First-principles data

According to r²SCAN+rVV10, the reaction CH3* + H* → CH4(g) (recombinative desorption) at an atom of a step's edge and the lower terrace's nearest (C-CH3 and Si-H) on otherwise H-covered 4H-SiC(0001) with bilayer steps (2.62 nm² cell) (remark: this method missed its lab check on barriers; a state with two lone dangling bonds may have a lower, spin-polarized form) has an activation barrier of 3.25 eV and a reverse barrier (from the adsorbed products) of 0.98 eV.
According to r2SCAN meta-GGA, the B<sub>Si</sub>-F<sub>O</sub> associate in low quartz (silica) (charge 0, C1 symmetry, local vibrational mode: the highest of 5, mainly a stretch of O-B) (remark: its lab check passed, but had no case like this) has an isotope shift of the harmonic wavenumber (¹⁰B in place of ¹¹B at the defect's B) of 36.2 cm-1 and an isotope shift of the harmonic wavenumber (¹⁸O in place of ¹⁶O at an O 1.37 Å from the defect's B) of -13.0 cm-1.
At the B2GP-PLYP-D3(BJ)//ωB97X-D3(BJ) level, the gas-phase ion-pair formation e⁻ + Al(C5Me5)Me2 → Al(C5Me5)Me⁺ + CH3⁻ + e⁻ (remark: not checked against measurements) shows a thermochemical threshold energy at 0 K of 7.82 eV.
According to a collision-limit estimate on CCSD(T)//PBE0-D3(BJ), the gas-phase reaction SiCl3(Me-amd) → SiCl3 + Me-amd (Me-amd: N,N'-dimethylacetamidinato) (remark: not checked against measurements; the program warned about an electronic state) has a log10 of an upper bound on the high-pressure rate constant in s⁻¹ (200 °C) of -28.5, a log10 of an upper bound on the high-pressure rate constant in s⁻¹ (300 °C) of -20.0 and a log10 of an upper bound on the high-pressure rate constant in s⁻¹ (400 °C) of -14.0.
At the r²SCAN+rVV10 level, wurtzite Zn0.67Mg0.33O with Be on 16.7% of the cation sites (stress-free, one quasi-random Zn24Mg16Be8O48 cell) (remark: not checked against measurements) shows a lattice constant a of 3.149 Å and a lattice constant c of 5.006 Å.
According to HSE06-D3(BJ)//r²SCAN+rVV10, the reaction Hf(NMe2)4 → Hf(NMe2)3* + NMe2* (Hf(NMe2)4 = tetrakis(dimethylamido)hafnium) at a full inhibitor layer of butanethiol (bound by BuSH + OH* → C4H9S* + H2O; 4.1 per nm²) on Mo native oxide, modeled as a-MoO<sub>3</sub> with 4.1 OH/nm² (1.46 nm² cell) (remark: not checked against measurements; a structure isn't fully relaxed; a surface atom is drawn up, over an unknown barrier; in the adsorbed product the ligand only bridges to the surface; includes a rearrangement of the surface; its electronic state is in doubt; one patch of a glass that a learned potential made) has a reaction energy (from the separated reactants to the adsorbed products) of -0.07 eV.
According to rev-vdW-DF2, Ru(cyclo[C(CHCH3)CHCHCHCH])(dmpd) adsorbed on Ru(10-11) (dmpd: 2,4-dimethylpentadienyl) (remark: close to its periodic image, so may depend on the cell's size; some starts fell apart, so it may be short-lived) has a shortest bond from adsorbate Ru to surface Ru of 2.49 Å, a shortest bond from adsorbate C to surface Ru of 2.17 Å, a longest Ru-C bond length within the adsorbate of 2.16 Å and a longest C-C bond length within the adsorbate of 1.54 Å.
According to ωB97M-V//ωB97X-D3(BJ), an intermediate of the gas-phase reaction SiCl(CH3)3 + Si(NH2)4 → Si(CH3)3(NHSi(NH2)3) + HCl (singlet, whose only reacting bonds are the old H-N and the new Si-N; second reactant: a molecular model of an amino group; surface modeled: silicon nitride) (remark: not checked against measurements) has an enthalpy at 298 K relative to the separated reactants of 9.2 kJ/mol.
At the PBE0-D3(BJ)//ωB97X-D3(BJ) level, the gas-phase dissociative ionization e⁻ + AlMe(OAc) → AlMe + OAc⁺ (rearranged) + 2 e⁻ (remark: not checked against measurements) shows a thermochemical threshold energy at 0 K of 12.02 eV.
At the HISS level, Sb on Si's site in β-Si3N4 (P63/m) (net spin 0 μB at charge +1 and 1 μB at charge 0) (remark: one charge is never the lowest (negative U); such values missed their lab check) shows a vertical emission energy if radiative (electron capture at charge +1) of 1.20 eV, a vertical photoionization energy (electron release from charge 0) of 3.98 eV, a vertical emission energy if radiative (hole capture at charge 0) of 2.65 eV and a vertical photoionization energy (hole release from charge +1) of 5.43 eV.
According to ωB97X-D3(BJ), gaseous Mo(CO)4(OH2)⁻ (doublet, anion of: aquatetracarbonylmolybdenum) has a largest C-Mo-O angle of 180 degrees.
At the rev-vdW-DF2 level, H atom transfer from adsorbed CH<sub>2</sub>CHCHCHCCH to the Al-terminated θ-CuAl<sub>2</sub>(001) surface, leaving CHCHCHCHCCH* shows a C-H distance in the transition state (breaking bond) of 1.57 Å, a magnitude of the transition state's imaginary frequency (rigid slab) of 1345 cm-1, a net Bader charge on the adsorbate in the transition state of -3.72 e and a zero-point correction to the forward barrier of -0.19 eV.
According to PBEsol on r²SCAN geometries, vacancy-mediated migration of zinc in cubic scandium trialuminide (Al<sub>3</sub>Sc) (Pm-3m, no. 221) (on Al's site, paired with a vacancy of Al) (remark: not checked against measurements; activation energies built on it missed their lab check) has a migration barrier (in all three dimensions) of 1.01 eV and a top of the highest hop in which the guest moves (above the lowest guest-vacancy pair) of 0.87 eV.
According to r²SCAN-D4//ωB97X-D3(BJ), the gas-phase dissociation SnCl2(SMe2) → SnCl2 + Me2S (remark: not checked against measurements) has a bond dissociation energy at 0 K of 0.91 eV.
At the PBE0-D3(BJ) on r²SCAN+rVV10 geometries level, the reaction Si-O + H2 → Si-H + H-O of one molecule with one Si-O bond in a-SiOCN containing 11 at.% H (Si<sub>40</sub>O<sub>40</sub>N<sub>18</sub>C<sub>10</sub>H<sub>14</sub> cell) (at one 1.62 Å bond picked as typical, with the attacked Si bonded to 3 O and 1 N, and the leaving O to 2 Si at an angle of 120° to the bond) (remark: the same calculation in r2SCAN+rVV10 missed its lab check on reaction energies; the glass is a bond-switching model; the attacked bond doesn't fully break) shows a reaction energy (from the free gas and the empty glass, negative if favourable) of 1.49 eV.
At the LAK ΔSCF on r²SCAN geometries level, an In atom (with a share of the trapped electrons; neighbours O at 2.16, 2.18 and 2.32 Å; H at 2.12 Å; nearest metal Zn at 2.63 Å; 1.94 Å from the defect) at an O vacancy holding one H (charge -1; as H on metal; the missing O was bonded to 2 In and 1 Zn; nearest metals In at 1.9 Å, Zn at 2.2 Å, In at 2.2 Å, Ga at 3.3 Å and Ga at 3.6 Å) in amorphous InGaZnO<sub>4</sub> (remark: not checked against measurements; a learned potential made the glass; it may ionize in a larger cell; metals trap two of the electrons, and in HSE06 such forms are almost never as stable as charge +1; includes a lasting rearrangement of the glass; without the cell's charged background, about 0.2 eV higher per unit of positive charge) shows a core-level In 3d binding-energy shift (relative to its element's mean in the defect-free film) of -0.47 eV.